DFT results

binary-encounter-Bethe (BEB) theory on Hartree-Fock orbitals with an ωB97M-V threshold predicts that gaseous YBr (name: yttrium monobromide) (remark: not checked against measurements; Hartree-Fock's electronic state may differ from DFT's) has a Maxwell-averaged electron ionisation rate coefficient ⟨σv⟩ at Te = 2 eV of 2.4e-15 m³/s, a Maxwell-averaged electron ionisation rate coefficient ⟨σv⟩ at Te = 3 eV of 1e-14 m³/s, a Maxwell-averaged electron ionisation rate coefficient ⟨σv⟩ at Te = 5 eV of 3.7e-14 m³/s and a Maxwell-averaged electron ionisation rate coefficient ⟨σv⟩ at Te = 10 eV of 1.2e-13 m³/s. optB88-vdW//rev-vdW-DF2 predicts that the reaction NbH3Cp2(g) + 4 SiH3N(CH3)2(g) → NbSi2(s) + 2 cyclo[CH(SiH3)CHCHCHCH](g) + 4 CH3NCH2(g) + 13/2 H2(g) (remark: this method missed its lab check, putting depositions too far uphill) has a ZPE-uncorrected reaction energy (electronic energies only) of 5.43 eV, a ΔrG at 200 °C, pi = 1 bar for every gas of -0.13 eV, a ΔrG at 300 °C, pi = 1 bar for every gas of -1.10 eV and a ΔrG at 400 °C, pi = 1 bar for every gas of -2.09 eV. r2SCAN+rVV10 gives the reaction B-N + H2O → B-OH + H-N of one molecule with one B-N bond in a-SiBCN (8 at.% H, Si₂₈B₂₄N₅₄C₈H₁₀ supercell) (at one 1.49 Å bond picked as typical, with the attacked B bonded to 2 N and 1 C, and the leaving N to 1 B and 2 Si at angles of 104° and 129° to the bond, with the molecule beside it, before it reacts) (remark: the glass is a bond-switching model) an internuclear distance r between the attacked boron and the leaving nitrogen of 1.49 Å, a distance between the attacked B and the O of the molecule of 3.91 Å, an interatomic distance between the reacting molecule's O and the migrating H of 0.97 Å and a separation between the departing nitrogen and the hydrogen being transferred of 3.33 Å. r2SCAN+rVV10 gives a Cl atom (in Cl2MoO2; bonded to Mo; one of 2 alike) of reacted MoO2Cl2 (turned into Cl3MoO2 (with Cl from the slab, on Si)) on Si(100)-(2×1), with one Cl on each dimer atom (coverage 0.85 per nm²) (remark: other products may be lower) a bonded Cl–Mo distance of 2.29 Å and a vertical position with respect to the top non-H surface atom prior to adsorption of 2.3 Å. transition-state theory on r2SCAN+rVV10 predicts that (1,3-cyclohexadiene)(p-cymene)ruthenium adsorbed on a full inhibitor layer of acetic acid (bound by AcOH + OH* → C2H3O2* + H2O; 0.7 per nm²) on methylated amorphous SiO₂ with 2.8 Si-CH₃/nm² and 1.4 OH/nm² (model of SiOCH) (1.45 nm² surface unit cell, gas-phase pressure of 10 Pa) (remark: not checked against measurements; one patch of a glass that a learned potential made; the slab may have a lower form; with estimated vibrations) has a log10 of the equilibrium fractional coverage of the molecular (non-dissociated) precursor state at 250 °C, ignoring its reactions of -8.6. r2SCAN + T-matrix and Boltzmann transport gives a molybdenum-on-gallium substitution (Mo_Ga) in ZB GaAs (defect charge +1, spin moment 2 μB, concentration 1·10²⁰ cm⁻³, neglecting scattering by free electrons and holes) (remark: this method missed its lab check on dopants that give free carriers; leaves out scattering by the defect's spin or reorientation) an average phonon-defect scattering rate at 0.5 THz due to the mass difference only of 0.0016 ns⁻¹, an average phonon-defect scattering rate at 1 THz due to the mass difference only of 0.034 ns⁻¹, an average phonon-defect scattering rate at 1.5 THz due to the mass difference only of 0.32 ns⁻¹, an average phonon-defect scattering rate at 2 THz due to the mass difference only of 3.1 ns⁻¹, an average phonon-defect scattering rate at 3 THz due to the mass difference only of 4.2 ns⁻¹ and an average phonon-defect scattering rate at 4 THz due to the mass difference only of 0.79 ns⁻¹. r2SCAN gives a vacancy of O in ZrSiO4 in I41/amd (charge +2) an atoms-in-molecules (AIM) charge of one zirconium atom 2.3 Å from the defect's center of 2.72 e, an atoms-in-molecules (AIM) charge of one oxygen atom 2.3 Å from the defect's center of -1.50 e, an atoms-in-molecules (AIM) charge of one zirconium atom 2.4 Å from the defect's center of 2.75 e, an atoms-in-molecules (AIM) charge of one oxygen atom 2.5 Å from the defect's center of -1.52 e, an atoms-in-molecules (AIM) charge of one silicon atom 2.5 Å from the defect's center of 3.16 e and an O Bader charge averaged over 4 atoms located 2.7 Å from the center of the defect of -1.48 e. r2SCAN gives an In atom (bonded to 6 O; 2.85 Å from the defect) at interstitial H (charge -1; as a hydroxyl; nearest metals Ga at 2.4 Å, Ga at 2.5 Å, Zn at 2.5 Å, Zn at 2.7 Å and In at 2.9 Å) in a-InGaZnO₄ at a low density of 5.53 g/cm³ (remark: not checked against measurements; a learned potential made the glass; metals trap two of the electrons, and in HSE06 such forms are almost never as stable as charge +1; includes a lasting rearrangement of the glass; without the cell's charged background, about 0.2 eV higher per unit of positive charge; with the core hole its sign may differ) an initial-state In 1s core-level binding energy shift relative to the In average in the defect-free film of -0.50 eV and an In 1s BE shift (initial state only, same atom, defective minus pristine) of 0.19 eV. LAK on r2SCAN geometries gives an O atom (neighbours Zn at 1.84 Å (which has 3 O), Zn at 1.97 Å (4 O), Zn at 1.98 Å (5 O); 3.31 Å from the defect) at an O vacancy (charge +1; the missing O was bonded to 2 In and 2 Zn; nearest metals Zn at 2.0 Å, In at 2.1 Å, In at 2.3 Å, Zn at 2.4 Å and In at 3.2 Å) in amorphous In-Ga-Zn oxide (In:Ga:Zn = 1:1:2) (remark: a learned potential made the glass; this form is never the stable one in HSE06) a s-projected atomic spin population (PAW sphere) of 0.003 electrons and a p-projected spin density integrated over the atomic PAW sphere of 0.056 electrons. r2SCAN predicts that an O atom (bonded to 3 Ga; 2.89 Å from the defect) at an O vacancy (charge 0; the missing O was bonded to 3 Ga; nearest metals Ga at 1.5 Å, Ga at 1.6 Å, Ga at 2.5 Å, Ga at 3.3 Å and Ga at 3.3 Å) in amorphous Ga2O3 (remark: such values missed their lab check; a learned potential made the glass) has a C_Q (e²qQ/h) of ¹⁷O of 5.11 MHz and an asymmetry ηQ of the quadrupole coupling tensor of 0.54. PBE0-D3(BJ) predicts that gaseous MoO(OH)4 has a molecular dipole of 3.22 D, an ε_HOMO of -8.95 eV, a calculated HOMO–LUMO gap of 5.56 eV, an E_ZPVE of 153.6 kJ/mol, a standard entropy S° at 298 K of 378 J/(mol K) and a strongest infrared absorption peak, harmonic wavenumber of 674 cm^-1. ωB97M-V//ωB97X-D3(BJ) gives gaseous BiPh (name: phenylbismuth) a cation relaxation energy (E_relaxed − E_neutral geometry) of -0.08 eV and an energy of the optimised anion relative to the vertically formed anion of -0.04 eV. harmonic transition-state theory on optB88-vdW//rev-vdW-DF2 predicts that the reaction Ni(dmap)2* → Ni(CH3N(CH3)CH2C(CH3)O)(dmap)* + H* on Si-terminated NiSi2(111) (dmap: 1-dimethylamino-2-propoxide) (remark: the same calculation in rev-vdW-DF2 missed its lab check on barriers; only an estimate, as no saddle converged) has a lg(k_fwd/s⁻¹) at 200 °C of 9.7, a lg(k_fwd/s⁻¹) at 300 °C of 10.5, a lg(k_fwd/s⁻¹) at 400 °C of 11.0, a log10 of the reverse rate constant in s⁻¹ at 300 °C, per site at unit coverages of -4.0 and a log10 of the reactive sticking coefficient at 300 °C of 0.0. rev-vdW-DF2//r2SCAN+rVV10 predicts that the reaction Hf* + 4 F* + 4 SiCl4(g) → Hf vacancy + HfCl4(g) + 4 SiFCl3(g) at a top Hf atom (originally bonded to 6 F) on HfF4(100) (1.52 nm² cell) (remark: r2SCAN+rVV10 missed its lab check on which materials etch) has an overall reaction energy per atom removed of 1.61 eV. LAK on r2SCAN geometries gives an O atom (bonded to 3 In and 1 Zn; 3.06 Å from the defect) at interstitial H (charge -1; as a hydroxyl; nearest metals In at 2.5 Å, In at 2.7 Å, Zn at 2.8 Å, Zn at 2.8 Å and In at 2.9 Å) in amorphous In-Ga-Zn oxide (In:Ga:Zn = 2:1:1) (remark: such values missed their lab check; a learned potential made the glass; the structure isn't a minimum in HSE06; metals trap two of the electrons, and in HSE06 such forms are almost never as stable as charge +1; includes a lasting rearrangement of the glass; the sign means little, as η is near 1) a C_Q (e²qQ/h) of ¹⁷O of 2.79 MHz. r2SCAN predicts that a Ga atom (bonded to 4 O at 1.81 to 1.88 Å) in amorphous In-Ga-Zn oxide (In:Ga:Zn = 2:2:1) (defect-free, quenched sample 5) (remark: such values missed their lab check; a learned potential made the glass) has a NQCC C_Q for Ga-71 of -16.4 MHz and an asymmetry ηQ of the quadrupole coupling tensor of 0.71. rev-vdW-DF2 gives substitutional Pd at the Mo site 5.0 Å below the Si-terminated (112) surface of tetragonal MoSi₂ a height of Pd relative to the top atomic plane of the clean surface of -5.02 Å, an off-site relaxation distance of palladium of 0.02 Å, a shortest d(Pd–Si) of 2.62 Å, a shortest d(Pd–Mo) of 3.19 Å, a Pd Bader charge of -0.62 e and a largest shift in a host atom's position of 0.18 Å. r2SCAN+rVV10 gives HfO₂ in the tetragonal P42/nmc structure with La replacing 6.25% of the cations, charge-balanced by vacancies on 1.56% of the O sites (fully relaxed Hf₃₀La₂O₆₃ supercell, one special quasi-random structure) (remark: this method missed its lab check; the tetragonal cell is distorted, and is tetragonal only on average) an energy referenced to the polar Pca21 structure of 32.9 meV per formula unit. r2SCAN+rVV10 predicts that HF adsorbate on the clean (110) face of rutile-structured SnO₂ (coverage 0.78 per nm², reacted: split into F (on Sn) and H (on O), 1 F-H bond opened) (remark: not checked against measurements; depends on the slab's thickness) has a ΔE_ads, reactive, from the gas phase (exothermic < 0) of -2.29 eV. rev-vdW-DF2//r2SCAN+rVV10 predicts that the etch step COF2(g) → COF (on 1 Ge) + F (on 1 Ge) (COF2 breaking its C-F bond) on buckled-dimer p(2×2) phase of the pristine Ge(100) surface (1.28 nm² supercell) (remark: not checked against measurements) has a pre-reaction adsorption energy (negative = favorable) of -0.44 eV and a product energy relative to the separated reactants of -1.70 eV. PBEsol (partly with r2SCAN force constants) + T-matrix and Boltzmann transport gives a zirconium-on-aluminum substitution (Zr_Al) in sapphire (Al₂O₃) (charge state +1, free-carrier scattering neglected, defect concentration 1 × 10²⁰ cm⁻³, directionally averaged) (remark: the same calculation in r2SCAN missed its lab check on dopants that give free carriers; the defect's scattering is probably a little low) a lattice thermal conductivity at 300 K with defect scattering from force-constant changes only of 30.0 W m-1 K-1. transition-state theory with Eckart tunneling on ωB97M-V//ωB97X-D3(BJ) gives the gas-phase reaction HfCp2Cl2 + SiH3OSiOSiH3 → Hf(SiCl(OSiH3)2)Cp2Cl (second reactant: a molecular model of a twofold Si, which is a silylene; surface modeled: silica) (remark: not checked against measurements; overstated, as the saddle lies below the reactants) a log10 of the high-pressure-limit rate constant (cm³ molecule⁻¹ s⁻¹) at 100 °C of -14.0, a log10 of the high-pressure-limit rate constant (cm³ molecule⁻¹ s⁻¹) at 200 °C of -14.5, a log10 of the high-pressure-limit rate constant (cm³ molecule⁻¹ s⁻¹) at 300 °C of -14.8 and a log10 of the high-pressure-limit rate constant (cm³ molecule⁻¹ s⁻¹) at 400 °C of -15.0. HSE06 on r2SCAN geometries predicts that a Zn atom (bonded to 4 O; 3.43 Å from the defect) at an O vacancy (charge 0; the missing O was bonded to 1 In and 2 Ga; nearest metals Ga at 1.4 Å, In at 1.7 Å, Ga at 2.9 Å, Zn at 3.3 Å and Ga at 3.4 Å) in a-In–Ga–Zn–O with cation ratio In:Ga:Zn = 1:2:1 (remark: such values missed their lab check; a learned potential made the glass; the sign means little, as η is near 1) has a C_Q(⁶⁷Zn) of -22.1 MHz. r2SCAN gives interstitial Na at the (4,2) single Shockley stacking fault on the (0001) plane of SiC in P6₃mc, no. 186 (6H polytype, Zhdanov symbol read towards the Si-terminated face, charge state q = +1) a Na Bader charge (most energetically favorable site at or next to the fault plane) of 0.75 e, a shortest Na–host atom distance at the most energetically favorable site in or beside the fault of 2.087 Å, a net atomic charge of Na from Bader analysis, far from the fault of 0.75 e and a nearest-neighbor distance of Na far from the fault of 2.087 Å. r2SCAN + spin-orbit coupling + Boltzmann transport with a constant mean free path gives Re₂Zr in P6₃/mmc, no. 194 (r2SCAN-relaxed structure) (remark: the same calculation in r2SCAN missed its lab check) an effective carrier density derived from the magnitude of the averaged Hall coefficient at 295 K of 13.3 ×10²² cm⁻³ and a Hall mobility per nm of mean free path at 295 K of 0.351 cm²/Vs. CCSD(T) with measured sublimation enthalpies and rev-vdW-DF2's formation energy of the solid predicts that the reaction 2 Ir(CH2CHCH2)(CO)3(g) + 9 AlH(CH3)2(g) → Ir2Al9(s) + 12 C2H2(g) + 6 CO(g) + 49/2 H2(g) has a reaction enthalpy at 298 K of 23.70 eV. r2SCAN predicts that Ti substituting for Co at the coincidence interface of Si-terminated CoSi2(111) with β-Si3N4(0001) (solute at the most compressed of the Co sites, 0.49 nm² of interface per solute, matching 4:1 surface unit cells, rotated 0°, Si₃N₄ at -1.2% and -1.2% strain) (remark: not checked against measurements; an idealized interface, with no sites tried inside the Si3N4; the solute relaxes over 1 Å off that site) has a segregation energy relative to a substitutional site in bulk CoSi₂ (negative = favorable segregation) of -0.08 eV. harmonic transition-state theory on rev-vdW-DF2 gives CH₃* dissociation to CH₂* and H* on the Mo(110) surface at a precoverage of 5.3 CH₃ nm⁻² (1.12 nm² surface supercell) (remark: this method missed its lab check on clean surfaces' barriers; the layer rearranges into a higher form than its reference, and a lower one may exist) a log10 of the reverse rate constant in s⁻¹ at 300 °C, per site at unit coverages of 4.0. ωB97M-V//ωB97X-D3(BJ) predicts that gaseous IrCl(NH2) (name: amidochloroiridium) (remark: not checked against measurements; a ground state's spin is unsure; spin-contaminated) has an electron affinity (vertical) of 1.80 eV. LDA gives HfO₂ in space group Pca2₁ (No. 29) ((101)-oriented film, +2% biaxial strain) (remark: not checked against measurements) a mean static dielectric constant at fixed strain of 23.1, a static dielectric constant perpendicular to the film plane at constant strain of 20.3, an ε∞ (mean) of 5.15, a static relative permittivity εr along the long axis a at constant strain of 19.9, a b-axis static k value at fixed strain of 26.7 and a static k value along the polar c axis at fixed strain of 22.6. transition-state theory on rev-vdW-DF2//r2SCAN+rVV10 (no better than guessing on published processes) predicts that the initial uptake of tetrakis(tert-butoxo)hafnium after the inhibitor bis(dimethylamino)dimethylsilane (100 Pa; a layer with a one-molecule gap in each cell wherever it stays) on clean Cu(111) vs. amorphous SiO₂ with 4.1 OH/nm² (precursor gas at 10 Pa) (remark: this method missed its lab check on sticking probabilities; first steps on ideal surfaces, not a film's selectivity; one patch of a glass that a learned potential made; the limits are for a further step that takes 1 s or no time; the slab has a lower form; this approach missed its lab check on selectivity; uptake on SiO2 may be too high) has a lower estimate of log10 of the relative uptake rate, Cu(111) vs. SiO₂, at T = 250 °C of -0.2 and an upper bound on log10 of the uptake-rate ratio, Cu(111) to SiO₂, at 250 °C of 2.7. CCSD(T)//ωB97X-D3(BJ) predicts that the gas-phase electron-impact dissociative ionization e + SiHFI → SiHI⁺ + F + 2e (remark: not checked against measurements) has an Eth (thermochemical, 0 K) of 13.79 eV.